Simulation summary

When Si(CN)F3 (R3m) is calculated with r²SCAN+D4, the magnetic moment is 0.0 μB/atom.
When K3CuMn2Te4 (Cm) is calculated with DFT-r2SCAN, the atomic volume is 34 Å³/atom.
When Rb2Sr2NF3 (R-3m) is calculated with r²SCAN+rVV10, the ρ is 4.34 g/cm³, the energy above the convex hull of competing phases is 24 meV per atom and the cohesion energy is 4.14 eV per atom.
When LuBiO3 (Pnma) (gap: HSE06, wavelength: 589, thickness: 500) is calculated with r²SCAN with independent particles and HSE06's gap, at 589 nm, the sub-direct-gap refractive index n(589 nm) is 2.36 and the refractive-index anisotropy Δn at 589 nm (when below the direct energy gap) is 0.069.
In experiments on ZrTe2 (P-3m1), the density is 6.38 g/cm³ and the cohesive energy is 4.58 eV per atom (heats of formation). We ran DFT-PBE on 1T-zirconium(IV) telluride (P-3m1) and found that its ρ is 5.96 g/cm³, its cohesion energy is 4.57 eV per atom and its density of states at the Fermi energy is 0.29 per eV per atom.
When Rb2NiF5 (P4/mmm) is calculated with DFT-PBEsol, the W (frontier d-orbital bandwidth) is 2.26 eV, the dominant hopping parameter t for the frontier d bands is 0.462 eV and the variation in orbital energy among the frontier d orbitals is 1.81 eV.
We ran DFT-r2SCAN on Zr4PtSi4 (C2/m) and found that its ρ is 7.12 g/cm³, its energy above the convex hull of competing phases is 31 meV per atom, its cohesion energy is 6.27 eV per atom and its density of states at the Fermi energy is 0.36 per eV per atom.
When Li2ZnSiS4 (I-42m) is calculated with DFT-r2SCAN, the magnetic moment is 0.0 μB/atom.
When Mg2Mn4Fe5Ge9 (Cmm2) is calculated with DFT-r2SCAN, the magnetic moment is 0.3 μB/atom.
We ran DFT-r2SCAN on Mg3SbAs (P3m1) and found that its magnetic moment is 0.0 μB/atom.
When Ti4N5 (P-1) is calculated with DFT-r2SCAN, the ρ is 4.71 g/cm³, the energy above the convex hull of competing phases is 45 meV per atom, the cohesion energy is 6.46 eV per atom and the density of states at the Fermi energy is 0.21 per eV per atom.
We ran DFT-HSE06 on Cu4Hf3O8 (R-3m) and found that its calculated bandgap is 3.2 eV.